RPBE//rev-vdW-DF2 predicts that the splitting of adsorbed CH₃NH₂ into adsorbed CH₃NH and one hydrogen adatom on the nitrogen-terminated (10-11) plane of epsilon-phase TaN (remark: not checked against measurements) has a reaction energy with each species adsorbed separately of -0.92 eV.

rev-vdW-DF2//r2SCAN+rVV10 gives the etch step *MoF4 + *F → MoF5(g) (the Mo is an adatom, and takes F from the terrace) on Mo(110) with a terrace F density of 0.9 per nm² (cell area 1.12 nm²) (remark: not checked against measurements) a ΔE to the adsorbed final state, prior to desorption of 0.94 eV and a reaction energy to the adsorbed product in its lowest form found of 0.67 eV.

r2SCAN+rVV10//rev-vdW-DF2 gives *SiCl(CH₃)₂ → *Si(CH₃)₂ + *Cl over Co(0001) (remark: not checked against measurements) a reaction energy with each species adsorbed separately of -0.52 eV.

rev-vdW-DF2 predicts that the reaction Si2H6* → 2 SiH3* on Si-terminated C54-TiSi2(111) precovered with 3.7 N(CH3)2 per nm² (A = 1.36 nm²) (remark: not checked against measurements; an adsorbed state may be short-lived; it may split as it lands) has a reaction energy with each species adsorbed separately of -0.08 eV.

rev-vdW-DF2 gives Ru(C₂H₅)* → Ru* + C₂H₅* on the Ru(10-11) surface (remark: this method puts whole depositions too far uphill) a reaction energy with each species adsorbed separately of 0.06 eV.

r2SCAN+rVV10//rev-vdW-DF2 gives the reaction Mo((CH3)3CN)(NH)* → Mo(NH)* + (CH3)3CN* on Mo/N-terminated β-Mo2N(001) (remark: this method puts whole depositions too far uphill; the program warned about an electronic state) a reaction energy with each species adsorbed separately of 1.37 eV.

optB88-vdW//rev-vdW-DF2 gives CH₃O(a) → HCHO(a) + H(a) on NiSi(111)-Ni/Si (remark: not checked against measurements) a reaction energy with each species adsorbed separately of -0.12 eV.

RPBE//r2SCAN+rVV10 gives the etch step *Ga + *OH + HF(g) + HF(g) → *Ga-F + HF(g) + H2O(g) (HF turning OH into H2O, with a second HF as the proton's relay, with its F going to Ga) on amorphous InGaZnO₄ with an OH coverage of 6.9 nm⁻² (cell area 1.16 nm²) (remark: not checked against measurements; one patch of a glass that a learned potential made; the product is barely a minimum; the surface is metastable, as it has a lower form) an energy change from the separated reactants to the products as adsorbed, desorption not included of -0.85 eV and an E_des of both gaseous products of 0.32 eV.

RPBE//r2SCAN+rVV10 predicts that the reaction F* + BF2* → BF3 (ligand's removal by a reducing agent's fragment; following BF3 → BF2* + F*; the grafted B is bonded to two W of the surface) on W(110) clean surface (surface supercell of 1.13 nm²) (remark: not checked against measurements) has a ΔE_rxn (separated products) of -0.20 eV, an energy change of reaction up to the adsorbed products of -0.07 eV and an energy needed to release the adsorbed product into the gas phase of -0.14 eV.

optB88-vdW//rev-vdW-DF2 predicts that the reaction cyclo[C(CHC)CCHCHCH]* → cyclo[C(CHC)CCCHCH]* + H* on Ir(111) (remark: not checked against measurements) has a reaction energy with each species adsorbed separately of 0.32 eV.

r2SCAN+rVV10//rev-vdW-DF2 predicts that SiHI₂* ⟶ SiHI* + I* at the Si-terminated (011) facet of PtSi (lattice constants b < a < c) (remark: not checked against measurements) has a reaction energy with each species adsorbed separately of -0.43 eV.

r2SCAN+rVV10 predicts that the reaction O-H* + (O)2BCl* → (O)3B* + HCl (later ligand exchange; following O-H* + BCl3 → O-BCl2* + HCl and then O-H* + O-BCl2* → (O)2BCl* + HCl; the grafted B is bonded to two O of the surface) on amorphous SiO₂ with 4.1 OH/nm² (surface supercell of 1.45 nm²) (remark: not checked against measurements; may be largely strain; one patch of a glass that a learned potential made) has a ΔE_rxn (separated products) of 1.53 eV, an energy change of reaction up to the adsorbed products of 1.25 eV and an energy needed to release the adsorbed product into the gas phase of 0.28 eV.

optB88-vdW//r2SCAN+rVV10 gives the reaction Hf(NMe2)4 → C8H23HfN4* + H* (by C-H scission, on the surface's metal atoms; Hf(NMe2)4 = tetrakis(dimethylamido)hafnium) at a full inhibitor layer of 3-hexyne (bound by hexyne → C6H9* + ½ H2; 2.8 per nm²) on clean (100) surface of TiN (supercell area of 1.78 nm²) (remark: not checked against measurements; a product has no bond to the surface, and might desorb; its electronic state is in doubt) a reaction energy from the separated reactants to the adsorbed products of 0.73 eV.

r2SCAN+rVV10//rev-vdW-DF2 gives the dissociation of adsorbed CH₂CNCH₂ into adsorbed CH₂CN and CH₂ on the Si-terminated NiSi₂(111) surface (remark: not checked against measurements) a reaction energy with each species adsorbed separately of 0.08 eV.

rev-vdW-DF2 gives adsorbed MoO(OH)Br₂ + adsorbed H → adsorbed MoOBr₂ + adsorbed H₂O on Si-terminated Mo₃Si(110) (remark: this method puts whole depositions too far uphill) a reaction energy with each species adsorbed separately of 0.25 eV.

optB88-vdW//rev-vdW-DF2 predicts that CH₃CH(CH)CH₃(a) → CH₃CH(C)CH₃(a) + H(a) on NiAl(110)-Al/Ni (remark: not checked against measurements) has a reaction energy with each species adsorbed separately of -0.29 eV.

r2SCAN+rVV10 gives the reaction Si-N + H2S → Si-SH + H-N of one molecule with one Si-N bond in amorphous hydrogenated silicon carbonitride (a-SiCN:H) containing 39 at.% hydrogen (Si₃₆N₂₂C₂₈H₅₄ model) (3-bond average, typical sites) (remark: this method missed its lab check on reaction energies; the glass is a bond-switching model; many such bonds gave no path; at some sites the attacked bond doesn't fully break; at some sites it includes a lasting rearrangement of the glass) an energy of reaction from the separated gas molecule and glass, negative when energetically favored of 0.43 eV.

r2SCAN+rVV10//rev-vdW-DF2 predicts that CHCCH(ads) → CHC(ads) + CH(ads) on hexagonal MoSi₂(10-11) (Si termination) (remark: not checked against measurements) has a reaction energy with each species adsorbed separately of 0.21 eV.

r2SCAN+rVV10 predicts that the etch step (*Si)2(*SiCl)SiCl + HCl(g) → (*Si)2SiCl2 + *SiHCl (HCl breaking the Si-Si dimer bond; doped with P; P in place of a subsurface Si, two bonds from the site) on Si(100)(2×1) with two Cl atoms per dimer (one on each Si) (in-plane cell area of 1.18 nm²) (remark: not checked against measurements; a state is metallic, and so sensitive to the k-mesh; for very heavy doping, and the dopant's effect is uncertain by about 0.1 eV) has a ΔE_rxn from isolated reactants to product of -0.02 eV.

HSE06-D3(BJ)//r2SCAN+rVV10 predicts that the etch step *Sr + *OH + HBr(g) → *Sr-Br + H2O(g) (HBr turning OH into H2O, with its Br going to Sr) on hydroxylated tetragonal SrTiO3(001), SrO-ended, with 3.3 OH that bridge two Sr and 3.3 lattice OH per nm² (cell area 1.21 nm²) (remark: not checked against measurements; the surface is metastable, as it has a lower form) has a reaction energy at infinite separation of both reactants and products of -1.45 eV, an energy change from the separated reactants to the products as adsorbed, desorption not included of -2.03 eV and an energy of the desorbed gaseous product relative to its adsorbed state of 0.57 eV.

rev-vdW-DF2//r2SCAN+rVV10 predicts that the reaction O-H* + MoO2Br2 → O-MoOBr2(OH)* on amorphous Al₂O₃ with 7.2 OH/nm² (supercell area of 1.11 nm²) (remark: not checked against measurements; one patch of a glass that a learned potential made; the slab has a lower form) has a reaction energy from the separated reactants to the adsorbed products of -0.75 eV.

r2SCAN+rVV10 gives the etch step (*N)(*O)2Si(NH2) + HF(g) + H2O(g) → (*N)(*O)2SiF + H2O(g) + NH3(g) (HF replacing NH2, with H2O as the proton's relay) on amorphous Si₂N₂O with NH₂, OH and NH surface densities of 1.7, 3.4 and 3.4 nm⁻², respectively (site: Si, initial bonds: O 1.63 Å, O 1.64 Å, N 1.71 Å, N 1.72 Å, bond broken: 1.71 Å, cell area: 1.18 nm²) (remark: not checked against measurements; its edge-sharing tetrahedra may be unusually reactive; one patch of a glass that a learned potential made; one site of one small amorphous model; the surface is metastable, as it has a lower form) an energy of reaction for infinitely separated reactants and products of -0.91 eV, an energy of reaction from infinitely separated reactants to surface-bound products prior to desorption of -2.17 eV and an energy required to desorb both gaseous products of 1.25 eV.

rev-vdW-DF2//r2SCAN+rVV10 predicts that the reaction N-H* + Ru(C6H6)(chd) → N-Ru(chd)(C6H6·H)* (Ru(C6H6)(chd) = (benzene)(1,3-cyclohexadiene)ruthenium) on a-Si₃N₄ with 4.3 NH₂/nm² and 4.3 NH/nm² (supercell area of 1.16 nm²) (remark: not checked against measurements; its edge-sharing tetrahedra may be unusually reactive; one patch of a glass that a learned potential made; the slab has a lower form) has a ΔE_rxn (separated reactants → adsorbed products, surface annealed) of 0.66 eV.

rev-vdW-DF2 gives the surface reaction cyclo[CH₂CH₂CH₂CH₂CH₂](ads) → cyclo[CH₂CH₂CH₂CH₂CH](ads) + H(ads) on CoAl(110) with mixed Al/Co termination (remark: not checked against measurements) a reaction energy with each species adsorbed separately of -0.11 eV.

RPBE//rev-vdW-DF2 gives the reaction NbCp(CO)4* → NbCp(CO)3* + CO* on Si-terminated NbSi2(10-12) (remark: this method puts whole depositions too far uphill; the surface itself rearranges) a reaction energy with each species adsorbed separately of -1.50 eV.

RPBE//rev-vdW-DF2 predicts that cleavage of bromine from surface-bound AlBrI₂, with AlI₂ and Br both staying adsorbed, on Al₃Ti(110) terminated by aluminum (remark: this method puts whole depositions too far uphill) has a reaction energy with each species adsorbed separately of -0.06 eV.

RPBE//rev-vdW-DF2 gives the reaction Mo(N(CH3)2)2* + H* → Mo(N(CH3)2)* + HN(CH3)2* on Si-terminated Mo5Si3(110) (remark: this method puts whole depositions too far uphill) a reaction energy with each species adsorbed separately of -0.14 eV.

optB88-vdW//rev-vdW-DF2 gives the reaction Rh(CH3C(O)CHC(CH2)O)(acac)* → Rh(acac)* + CH3C(O)CHC(CH2)O* on Rh(111) precovered with 2.5 I per nm² (1.57 nm² cell, acac: acetylacetonate) (remark: this method puts whole depositions too far uphill) a reaction energy with each species adsorbed separately of 0.51 eV.